Relaxed structures from a DFT study of Ta at the coincidence interface of Ir(111) with Ta-terminated WC-type TaN(0001)

They can include metastable forms and reference structures, such as a clean host or a free molecule. Learned potentials proposed many of the starting structures, and made any amorphous part.

A periodic cell (Ir95N39Ta53), relaxed in r2SCAN with the first 42 atoms held:
187
Lattice="10.8748 0 0 -5.4374 9.4178 0 -5.4374 3.1393 24.319" pbc="T T T"
N 0.795 2.905 20.418
N 3.692 3.577 20.423
N -1.303 5.081 20.423
N 1.629 5.771 20.401
N -6.347 6.482 20.418
N -0.437 7.926 20.418
N 2.497 8.655 20.423
N -4.267 4.31 20.462
N -3.405 7.219 20.454
N -5.475 9.406 20.454
N -2.546 10.105 20.454
N 0.405 10.814 20.462
N -7.564 11.607 20.462
Ta 5.283 3.018 21.908
Ta -2.583 3.983 21.908
Ta 0.355 4.648 21.879
Ta 3.238 5.229 21.879
Ta -4.751 5.972 21.906
Ta -1.693 6.804 21.905
Ta 1.294 7.435 21.879
Ta -6.691 8.131 21.905
Ta -3.809 8.91 21.89
Ta -0.793 9.563 21.906
Ta -8.689 10.312 21.908
Ta -5.882 11.196 21.906
Ta -3.043 11.796 21.905
Ir 1.629 5.771 24.042
Ir 0.355 3.316 24.122
Ir 3.125 3.526 24.098
Ir -1.063 5.597 24.098
Ir -6.483 5.896 24.122
Ir -5.123 8.137 24.125
Ir 0.139 8.101 24.122
Ir -8.05 8.189 24.098
Ir -2.482 8.158 24.125
Ir -3.821 10.435 24.125
Ir -3.694 5.772 24.177
Ir -6.584 10.38 24.177
Ir -1.148 10.579 24.177
Ir -2.432 3.304 24.312
Ir -5.079 3.487 24.312
Ir -9.352 10.521 24.312
Ir 3.028 1.808 2.127
Ir 5.731 1.826 2.095
Ir 0.283 1.904 2.13
Ir 8.427 1.881 2.093
Ir -1.12 4.218 2.097
Ir 1.653 4.201 2.084
Ir 4.348 4.167 2.099
Ir 7.036 4.19 2.095
Ir -2.504 6.54 2.127
Ir 0.256 6.538 2.093
Ir 5.653 6.542 2.135
Ir 2.978 6.576 2.085
Ir -1.052 8.871 2.133
Ir 1.656 8.93 2.095
Ir 4.361 8.964 2.128
Ir -3.805 8.907 2.196
Ir 4.362 1.046 4.33
Ir -1.083 1.084 4.326
Ir 7.078 1.056 4.313
Ir -2.449 3.433 4.314
Ir 0.274 3.43 4.295
Ir 2.981 3.42 4.325
Ir 5.695 3.41 4.312
Ir -3.826 5.767 4.331
Ir -1.084 5.779 4.326
Ir 1.627 5.773 4.309
Ir 4.322 5.764 4.322
Ir -2.454 8.125 4.328
Ir 0.289 8.109 4.322
Ir 3.002 8.132 4.297
Ir 1.629 1.075 4.35
Ir -5.179 8.122 4.354
Ir -1.088 2.629 6.525
Ir 4.323 2.649 6.528
Ir 7.07 2.632 6.508
Ir 1.609 2.65 6.546
Ir -2.422 4.996 6.529
Ir 5.709 4.992 6.533
Ir -3.794 7.341 6.544
Ir 4.335 7.325 6.546
Ir -2.456 9.701 6.541
Ir 0.266 9.697 6.528
Ir 2.983 9.666 6.519
Ir 0.276 4.998 6.569
Ir 2.975 4.995 6.563
Ir -1.065 7.344 6.561
Ir 1.621 7.332 6.564
Ir -5.177 9.69 6.552
Ir 8.414 1.801 8.699
Ir 2.96 1.856 8.745
Ir 5.669 1.881 8.693
Ir 4.356 4.244 8.75
Ir 7.114 4.216 8.697
Ir -2.427 6.571 8.741
Ir -3.806 8.905 8.748
Ir 1.581 8.909 8.748
Ir 4.345 8.875 8.744
Ir 0.25 1.817 8.765
Ir -1.067 4.173 8.757
Ir 1.643 4.197 8.797
Ta 0.259 6.55 8.842
Ir 2.981 6.562 8.795
Ir 5.744 6.558 8.77
Ir -1.115 8.954 8.76
Ir -2.425 3.316 10.882
Ir 5.768 3.489 10.868
Ir 1.529 10.506 10.876
Ir -3.693 5.736 11.014
Ir -5.129 8.101 11.048
Ir -6.612 10.393 10.999
Ir -3.842 10.459 11.048
Ir -1.123 10.594 11.007
Ir 0.341 3.351 11.077
Ir 3.087 3.53 11.093
Ir -1.064 5.599 11.118
Ir 4.368 5.864 11.073
Ir 0.188 8.138 11.062
Ir -2.441 8.162 11.068
Ir 2.84 8.154 11.091
Ir 1.649 5.757 11.178
Ta -0.45 1.769 13.288
Ta 2.396 2.372 13.294
Ta 5.293 3.022 13.286
Ta -2.585 3.975 13.291
Ta 0.346 4.65 13.335
Ta 3.248 5.219 13.334
Ta -4.741 5.975 13.291
Ta -1.698 6.823 13.302
Ta 1.294 7.435 13.332
Ta 4.188 8.135 13.291
Ta -3.81 8.915 13.285
Ta -0.806 9.58 13.3
Ta 2.18 10.312 13.286
N -2.122 2.184 14.738
N -4.265 4.317 14.74
N -3.408 7.221 14.737
N -5.475 9.406 14.737
N -2.547 10.104 14.739
N 0.398 10.814 14.742
N 0.794 2.901 14.781
N 3.696 3.574 14.779
N -1.305 5.08 14.779
N 1.628 5.77 14.804
N 4.529 6.482 14.782
N -0.439 7.928 14.786
N 2.495 8.655 14.776
Ta 2.467 2.382 16.168
Ta 5.392 3.103 16.162
Ta -2.564 3.846 16.162
Ta 0.369 4.569 16.182
Ta 3.299 5.281 16.181
Ta -4.658 6.008 16.165
Ta -1.726 6.739 16.17
Ta 1.218 7.462 16.181
Ta -6.732 8.191 16.166
Ta -3.81 8.91 16.157
Ta -0.871 9.627 16.168
Ta 2.057 10.364 16.161
Ta -5.898 11.096 16.164
N 0.793 2.871 17.6
N 3.724 3.582 17.601
N -4.236 4.317 17.6
N -1.315 5.051 17.601
N 1.629 5.771 17.602
N -6.318 6.497 17.6
N -3.4 7.219 17.598
N -0.464 7.944 17.601
N 2.476 8.679 17.6
N -5.479 9.401 17.597
N -2.55 10.11 17.599
N 0.383 10.837 17.6
N -7.573 11.576 17.599
Ta 5.391 3.102 19.039
Ta -2.564 3.847 19.038
Ta 0.369 4.57 19.023
Ta 3.298 5.281 19.023
Ta -4.658 6.008 19.034
Ta -1.726 6.739 19.032
Ta 1.218 7.462 19.023
Ta -6.731 8.192 19.031
Ta -3.809 8.91 19.034
Ta -0.871 9.626 19.035
Ta -8.816 10.364 19.038
Ta -5.898 11.096 19.033
Ta -2.97 11.8 19.031

A periodic cell (Ir95N39Ta53), relaxed in r2SCAN with the first 42 atoms held:
187
Lattice="10.8748 0 0 -5.4374 9.4178 0 -5.4374 3.1393 24.319" pbc="T T T"
N 0.795 2.905 20.418
N 3.692 3.577 20.423
N -1.303 5.081 20.423
N 1.629 5.771 20.401
N -6.347 6.482 20.418
N -0.437 7.926 20.418
N 2.497 8.655 20.423
N -4.267 4.31 20.462
N -3.405 7.219 20.454
N -5.475 9.406 20.454
N -2.546 10.105 20.454
N 0.405 10.814 20.462
N -7.564 11.607 20.462
Ta 5.283 3.018 21.908
Ta -2.583 3.983 21.908
Ta 0.355 4.648 21.879
Ta 3.238 5.229 21.879
Ta -4.751 5.972 21.906
Ta -1.693 6.804 21.905
Ta 1.294 7.435 21.879
Ta -6.691 8.131 21.905
Ta -3.809 8.91 21.89
Ta -0.793 9.563 21.906
Ta -8.689 10.312 21.908
Ta -5.882 11.196 21.906
Ta -3.043 11.796 21.905
Ir 1.629 5.771 24.042
Ir 0.355 3.316 24.122
Ir 3.125 3.526 24.098
Ir -1.063 5.597 24.098
Ir -6.483 5.896 24.122
Ir -5.123 8.137 24.125
Ir 0.139 8.101 24.122
Ir -8.05 8.189 24.098
Ir -2.482 8.158 24.125
Ir -3.821 10.435 24.125
Ir -3.694 5.772 24.177
Ir -6.584 10.38 24.177
Ir -1.148 10.579 24.177
Ir -2.432 3.304 24.312
Ir -5.079 3.487 24.312
Ir -9.352 10.521 24.312
Ir 3.025 1.806 2.126
Ir 5.732 1.825 2.093
Ir 0.287 1.902 2.132
Ir 8.431 1.879 2.093
Ir -1.117 4.22 2.1
Ir 1.651 4.201 2.088
Ir 4.345 4.168 2.099
Ir 7.036 4.19 2.093
Ir -2.502 6.544 2.126
Ir 0.258 6.538 2.088
Ir 5.651 6.543 2.132
Ir 2.978 6.575 2.087
Ir -1.051 8.868 2.132
Ir 1.658 8.924 2.099
Ir 4.364 8.962 2.126
Ir -3.809 8.909 2.202
Ir -1.099 1.093 4.3
Ir 4.379 1.054 4.3
Ir 7.08 1.056 4.312
Ir -2.452 3.431 4.312
Ir 0.273 3.438 4.322
Ir 2.984 3.413 4.325
Ir 5.696 3.407 4.311
Ir -3.831 5.747 4.299
Ir -1.09 5.777 4.324
Ir 1.629 5.771 4.307
Ir 4.327 5.763 4.321
Ir 0.286 8.111 4.322
Ir 2.993 8.122 4.324
Ir 1.63 1.071 4.354
Ir -5.177 8.121 4.355
Ir -2.442 8.119 4.354
Ir -1.092 2.621 6.527
Ir 4.327 2.641 6.521
Ir 7.067 2.631 6.512
Ir -2.431 4.998 6.522
Ir 5.716 4.99 6.526
Ir 0.26 9.701 6.526
Ir 2.99 9.673 6.521
Ir 1.613 2.645 6.553
Ir 0.273 4.988 6.565
Ir 2.983 4.99 6.564
Ir -3.797 7.348 6.553
Ir -1.072 7.348 6.553
Ir 1.628 7.335 6.565
Ir 4.344 7.321 6.552
Ir -5.168 9.682 6.552
Ir -2.461 9.702 6.553
Ir 8.418 1.794 8.697
Ir 2.955 1.861 8.745
Ir 5.666 1.879 8.696
Ir 7.114 4.221 8.696
Ir -2.422 6.577 8.746
Ir 4.351 8.875 8.745
Ir 0.249 1.812 8.762
Ir -1.064 4.175 8.752
Ir 1.636 4.194 8.791
Ir 4.357 4.236 8.751
Ir 0.261 6.553 8.792
Ir 2.99 6.564 8.792
Ir 5.746 6.555 8.763
Ta -3.809 8.91 8.816
Ir -1.109 8.946 8.763
Ir 1.593 8.9 8.752
Ir -2.421 3.325 10.87
Ir 5.769 3.487 10.869
Ir 1.536 10.497 10.869
Ir -3.696 5.742 11.009
Ir -6.608 10.396 11.007
Ir -1.123 10.59 11.007
Ir 0.327 3.364 11.053
Ir 3.073 3.517 11.09
Ir -1.048 5.647 11.089
Ir 4.365 5.847 11.054
Ir -5.158 8.098 11.082
Ir -2.432 8.147 11.08
Ir 0.194 8.102 11.056
Ir 2.858 8.149 11.091
Ir -3.838 10.485 11.081
Ir 1.629 5.771 11.184
Ta -0.456 1.776 13.289
Ta 2.41 2.386 13.309
Ta 5.297 3.021 13.286
Ta -2.588 3.972 13.286
Ta 0.351 4.645 13.329
Ta 3.242 5.229 13.329
Ta -4.744 5.966 13.29
Ta -1.693 6.788 13.309
Ta 1.291 7.44 13.329
Ta 4.169 8.142 13.309
Ta -3.808 8.911 13.284
Ta -0.79 9.575 13.29
Ta 2.177 10.323 13.286
N -2.122 2.185 14.742
N -4.265 4.316 14.742
N -3.408 7.219 14.737
N -5.474 9.409 14.737
N -2.544 10.103 14.737
N 0.398 10.813 14.743
N 0.796 2.904 14.781
N 3.694 3.576 14.778
N -1.306 5.08 14.778
N 1.628 5.771 14.801
N 4.527 6.483 14.781
N -0.438 7.925 14.781
N 2.497 8.658 14.778
Ta 2.468 2.382 16.17
Ta 5.392 3.103 16.163
Ta -2.564 3.846 16.162
Ta 0.369 4.57 16.18
Ta 3.298 5.281 16.18
Ta -4.659 6.009 16.165
Ta -1.727 6.739 16.17
Ta 1.218 7.462 16.18
Ta -6.731 8.193 16.17
Ta -3.809 8.91 16.156
Ta -0.871 9.626 16.165
Ta 2.058 10.364 16.163
Ta -5.897 11.097 16.165
N 0.792 2.872 17.6
N 3.724 3.583 17.601
N -4.236 4.317 17.6
N -1.314 5.051 17.601
N 1.629 5.771 17.601
N -6.318 6.496 17.6
N -3.4 7.219 17.598
N -0.464 7.944 17.6
N 2.476 8.68 17.601
N -5.478 9.401 17.598
N -2.549 10.11 17.598
N 0.382 10.837 17.6
N -7.573 11.576 17.6
Ta 5.391 3.102 19.038
Ta -2.564 3.847 19.038
Ta 0.369 4.57 19.023
Ta 3.298 5.281 19.023
Ta -4.658 6.008 19.034
Ta -1.726 6.739 19.032
Ta 1.218 7.462 19.023
Ta -6.731 8.192 19.032
Ta -3.809 8.91 19.034
Ta -0.871 9.626 19.034
Ta -8.816 10.364 19.038
Ta -5.898 11.097 19.034
Ta -2.97 11.8 19.032

A periodic cell (Ir95N39Ta53), relaxed in r2SCAN with the first 42 atoms held:
187
Lattice="10.8748 0 0 -5.4374 9.4178 0 -5.4374 3.1393 24.319" pbc="T T T"
N 0.795 2.905 20.418
N 3.692 3.577 20.423
N -1.303 5.081 20.423
N 1.629 5.771 20.401
N -6.347 6.482 20.418
N -0.437 7.926 20.418
N 2.497 8.655 20.423
N -4.267 4.31 20.462
N -3.405 7.219 20.454
N -5.475 9.406 20.454
N -2.546 10.105 20.454
N 0.405 10.814 20.462
N -7.564 11.607 20.462
Ta 5.283 3.018 21.908
Ta -2.583 3.983 21.908
Ta 0.355 4.648 21.879
Ta 3.238 5.229 21.879
Ta -4.751 5.972 21.906
Ta -1.693 6.804 21.905
Ta 1.294 7.435 21.879
Ta -6.691 8.131 21.905
Ta -3.809 8.91 21.89
Ta -0.793 9.563 21.906
Ta -8.689 10.312 21.908
Ta -5.882 11.196 21.906
Ta -3.043 11.796 21.905
Ir 1.629 5.771 24.042
Ir 0.355 3.316 24.122
Ir 3.125 3.526 24.098
Ir -1.063 5.597 24.098
Ir -6.483 5.896 24.122
Ir -5.123 8.137 24.125
Ir 0.139 8.101 24.122
Ir -8.05 8.189 24.098
Ir -2.482 8.158 24.125
Ir -3.821 10.435 24.125
Ir -3.694 5.772 24.177
Ir -6.584 10.38 24.177
Ir -1.148 10.579 24.177
Ir -2.432 3.304 24.312
Ir -5.079 3.487 24.312
Ir -9.352 10.521 24.312
Ir 3.029 1.811 2.126
Ir 5.731 1.831 2.091
Ir 0.285 1.903 2.133
Ir 8.432 1.884 2.092
Ir -1.121 4.225 2.095
Ir 1.653 4.206 2.087
Ir 4.347 4.173 2.1
Ir 7.032 4.196 2.095
Ir -2.505 6.547 2.127
Ir 0.258 6.544 2.084
Ir 5.653 6.547 2.136
Ir 2.979 6.579 2.088
Ir -1.052 8.875 2.14
Ir 1.658 8.93 2.095
Ir 4.364 8.966 2.129
Ir -3.808 8.912 2.197
Ir -1.085 1.089 4.328
Ir 1.618 1.094 4.326
Ir 4.362 1.053 4.329
Ir 7.092 1.072 4.284
Ir -2.451 3.436 4.31
Ir 0.274 3.448 4.319
Ir 2.984 3.423 4.325
Ir 5.696 3.413 4.314
Ir -3.827 5.773 4.33
Ir -1.087 5.768 4.295
Ir 1.627 5.78 4.308
Ir 4.326 5.77 4.319
Ir 0.287 8.119 4.321
Ir 2.989 8.129 4.324
Ir -5.175 8.129 4.357
Ir -2.438 8.125 4.354
Ir -1.09 2.636 6.532
Ir 1.616 2.65 6.547
Ir 7.066 2.634 6.502
Ir 4.329 2.659 6.526
Ir -2.419 5.005 6.519
Ir 5.715 4.995 6.532
Ir -3.794 7.348 6.549
Ir -5.17 9.7 6.542
Ir 0.26 9.707 6.533
Ir 2.979 9.683 6.52
Ir 0.276 5 6.552
Ir 2.978 5.004 6.566
Ir 1.626 7.346 6.563
Ir 4.342 7.335 6.557
Ir -1.068 7.362 6.556
Ir -2.44 9.709 6.558
Ir 8.412 1.809 8.695
Ir 2.961 1.878 8.739
Ir 5.664 1.897 8.697
Ir -1.06 4.191 8.745
Ir 4.359 4.248 8.749
Ir 7.115 4.226 8.7
Ir -2.423 6.582 8.737
Ir -3.804 8.917 8.747
Ir 4.353 8.888 8.747
Ir 0.256 1.814 8.767
Ir 1.64 4.212 8.796
Ir 0.268 6.555 8.791
Ir 2.984 6.579 8.794
Ir 5.756 6.568 8.77
Ir 1.59 8.911 8.755
Ta -1.106 8.954 8.811
Ir -2.42 3.344 10.863
Ir 5.772 3.519 10.888
Ir 1.529 10.523 10.876
Ir 0.333 3.373 11.047
Ir -3.69 5.759 11.012
Ir -6.613 10.41 10.995
Ir -1.121 10.646 11.033
Ir 3.075 3.546 11.08
Ir -1.038 5.663 11.084
Ir 4.36 5.884 11.066
Ir -5.136 8.116 11.062
Ir 0.193 8.118 11.073
Ir -2.464 8.175 11.07
Ir 2.844 8.167 11.096
Ir -3.844 10.475 11.064
Ir 1.63 5.791 11.188
Ta -0.451 1.766 13.286
Ta 2.396 2.372 13.293
Ta 5.295 3.013 13.291
Ta -2.587 3.967 13.284
Ta 0.347 4.642 13.325
Ta 3.246 5.218 13.329
Ta -4.741 5.971 13.291
Ta -1.699 6.79 13.303
Ta 1.3 7.428 13.337
Ta 4.184 8.127 13.298
Ta -3.826 8.909 13.292
Ta -0.811 9.55 13.293
Ta 2.181 10.303 13.283
N -2.125 2.176 14.736
N -4.266 4.309 14.739
N -3.411 7.215 14.74
N -5.476 9.401 14.74
N -2.549 10.098 14.736
N 0.398 10.801 14.736
N 0.793 2.897 14.778
N 3.696 3.571 14.777
N -1.308 5.072 14.777
N 1.629 5.765 14.8
N 4.529 6.477 14.783
N -0.443 7.918 14.789
N 2.494 8.647 14.779
Ta 2.467 2.378 16.166
Ta 5.391 3.097 16.162
Ta -2.565 3.841 16.16
Ta 0.369 4.564 16.179
Ta 3.299 5.276 16.181
Ta -4.659 6.003 16.165
Ta -1.727 6.733 16.17
Ta 1.216 7.457 16.182
Ta -6.732 8.186 16.169
Ta -3.811 8.906 16.159
Ta -0.873 9.621 16.164
Ta 2.056 10.358 16.16
Ta -5.9 11.092 16.163
N 0.792 2.869 17.599
N 3.723 3.578 17.6
N -4.236 4.313 17.599
N -1.315 5.046 17.6
N 1.628 5.767 17.601
N -6.319 6.493 17.6
N -3.4 7.216 17.599
N -0.465 7.94 17.601
N 2.475 8.676 17.601
N -5.479 9.398 17.598
N -2.55 10.108 17.597
N 0.382 10.833 17.599
N -7.574 11.573 17.598
Ta 5.391 3.1 19.038
Ta -2.565 3.845 19.038
Ta 0.369 4.568 19.022
Ta 3.298 5.279 19.023
Ta -4.658 6.006 19.034
Ta -1.726 6.737 19.032
Ta 1.218 7.46 19.023
Ta -6.731 8.19 19.032
Ta -3.809 8.909 19.034
Ta -0.871 9.625 19.034
Ta -8.817 10.362 19.038
Ta -5.898 11.095 19.033
Ta -2.97 11.798 19.031

A periodic cell (Ir95N39Ta53), relaxed in r2SCAN with the first 42 atoms held:
187
Lattice="10.8748 0 0 -5.4374 9.4178 0 -5.4374 3.1393 24.319" pbc="T T T"
N 0.795 2.905 20.418
N 3.692 3.577 20.423
N -1.303 5.081 20.423
N 1.629 5.771 20.401
N -6.347 6.482 20.418
N -0.437 7.926 20.418
N 2.497 8.655 20.423
N -4.267 4.31 20.462
N -3.405 7.219 20.454
N -5.475 9.406 20.454
N -2.546 10.105 20.454
N 0.405 10.814 20.462
N -7.564 11.607 20.462
Ta 5.283 3.018 21.908
Ta -2.583 3.983 21.908
Ta 0.355 4.648 21.879
Ta 3.238 5.229 21.879
Ta -4.751 5.972 21.906
Ta -1.693 6.804 21.905
Ta 1.294 7.435 21.879
Ta -6.691 8.131 21.905
Ta -3.809 8.91 21.89
Ta -0.793 9.563 21.906
Ta -8.689 10.312 21.908
Ta -5.882 11.196 21.906
Ta -3.043 11.796 21.905
Ir 1.629 5.771 24.042
Ir 0.355 3.316 24.122
Ir 3.125 3.526 24.098
Ir -1.063 5.597 24.098
Ir -6.483 5.896 24.122
Ir -5.123 8.137 24.125
Ir 0.139 8.101 24.122
Ir -8.05 8.189 24.098
Ir -2.482 8.158 24.125
Ir -3.821 10.435 24.125
Ir -3.694 5.772 24.177
Ir -6.584 10.38 24.177
Ir -1.148 10.579 24.177
Ir -2.432 3.304 24.312
Ir -5.079 3.487 24.312
Ir -9.352 10.521 24.312
Ir 3.026 1.807 2.134
Ir 5.731 1.827 2.091
Ir 0.283 1.901 2.132
Ir 8.43 1.879 2.095
Ir -1.121 4.219 2.098
Ir 1.65 4.203 2.086
Ir 4.343 4.171 2.096
Ir 7.035 4.19 2.092
Ir -2.505 6.548 2.128
Ir 0.257 6.542 2.088
Ir 5.65 6.547 2.135
Ir 2.977 6.578 2.088
Ir -1.051 8.874 2.132
Ir 1.657 8.93 2.1
Ir 4.361 8.966 2.13
Ir -3.813 8.914 2.197
Ir -1.084 1.086 4.33
Ir 4.357 1.052 4.331
Ir 7.074 1.061 4.316
Ir -2.454 3.433 4.314
Ir 2.98 3.418 4.325
Ir 5.708 3.418 4.284
Ir 0.258 3.453 4.292
Ir -3.832 5.767 4.324
Ir -1.089 5.779 4.322
Ir 1.626 5.773 4.309
Ir 4.323 5.763 4.322
Ir -2.442 8.101 4.324
Ir 0.283 8.116 4.323
Ir 2.987 8.124 4.323
Ir 1.629 1.077 4.356
Ir -5.179 8.125 4.358
Ir -1.089 2.635 6.523
Ir 7.058 2.639 6.503
Ir 4.321 2.65 6.53
Ir -2.428 5 6.53
Ir 5.709 4.988 6.523
Ir -3.796 7.348 6.544
Ir -5.176 9.693 6.548
Ir 0.262 9.707 6.531
Ir 2.98 9.678 6.53
Ir 1.623 2.646 6.569
Ir 0.274 4.99 6.554
Ir 2.977 4.999 6.561
Ir 1.618 7.335 6.568
Ir 4.342 7.324 6.558
Ir -1.08 7.357 6.551
Ir -2.452 9.719 6.553
Ir 8.408 1.802 8.701
Ir 5.674 1.893 8.699
Ir -1.061 4.174 8.747
Ir 4.358 4.248 8.747
Ir 7.107 4.219 8.695
Ir -2.427 6.587 8.744
Ir 4.35 8.886 8.747
Ir 0.236 1.811 8.758
Ta 2.952 1.875 8.795
Ir 1.638 4.21 8.791
Ir 0.255 6.56 8.797
Ir 2.981 6.572 8.793
Ir 5.746 6.564 8.774
Ir -3.814 8.919 8.752
Ir 1.579 8.912 8.754
Ir -1.115 8.958 8.769
Ir -2.426 3.33 10.867
Ir 5.763 3.502 10.883
Ir 1.526 10.505 10.886
Ir -3.699 5.751 10.997
Ir -6.623 10.399 11.013
Ir -1.128 10.607 11.039
Ir 0.329 3.358 11.06
Ir 3.074 3.552 11.085
Ir -1.044 5.64 11.077
Ir 4.357 5.875 11.068
Ir -5.136 8.107 11.069
Ir 0.175 8.106 11.076
Ir -2.452 8.184 11.062
Ir 2.839 8.159 11.084
Ir -3.875 10.454 11.067
Ir 1.625 5.78 11.188
Ta -0.444 1.771 13.29
Ta 2.413 2.363 13.294
Ta 5.298 3.021 13.294
Ta -2.584 3.974 13.283
Ta 0.35 4.647 13.324
Ta 3.249 5.229 13.334
Ta -4.738 5.968 13.289
Ta -1.696 6.798 13.292
Ta 1.306 7.441 13.332
Ta 4.191 8.135 13.294
Ta -3.801 8.897 13.293
Ta -0.781 9.554 13.301
Ta 2.174 10.312 13.291
N -2.118 2.181 14.738
N -4.261 4.313 14.742
N -3.403 7.218 14.739
N -5.471 9.402 14.738
N -2.54 10.099 14.74
N 0.405 10.807 14.745
N 0.8 2.9 14.777
N 3.702 3.574 14.779
N -1.302 5.077 14.775
N 1.633 5.769 14.8
N 4.533 6.481 14.781
N -0.436 7.925 14.782
N 2.501 8.655 14.781
Ta 2.471 2.381 16.166
Ta 5.396 3.1 16.164
Ta -2.561 3.844 16.16
Ta 0.373 4.567 16.178
Ta 3.302 5.279 16.181
Ta -4.655 6.006 16.165
Ta -1.723 6.735 16.167
Ta 1.22 7.46 16.181
Ta -6.728 8.19 16.168
Ta -3.806 8.909 16.159
Ta -0.869 9.624 16.168
Ta 2.062 10.362 16.164
Ta -5.894 11.094 16.163
N 0.795 2.871 17.598
N 3.726 3.581 17.601
N -4.233 4.316 17.6
N -1.312 5.049 17.599
N 1.63 5.769 17.601
N -6.316 6.495 17.6
N -3.397 7.217 17.598
N -0.462 7.942 17.6
N 2.479 8.678 17.601
N -5.476 9.399 17.598
N -2.548 10.11 17.598
N 0.385 10.835 17.601
N -7.571 11.575 17.599
Ta 5.392 3.102 19.039
Ta -2.563 3.846 19.038
Ta 0.37 4.569 19.022
Ta 3.299 5.28 19.023
Ta -4.657 6.007 19.034
Ta -1.725 6.738 19.031
Ta 1.219 7.462 19.023
Ta -6.73 8.191 19.032
Ta -3.808 8.909 19.034
Ta -0.87 9.626 19.035
Ta -8.815 10.364 19.039
Ta -5.897 11.096 19.033
Ta -2.969 11.8 19.031
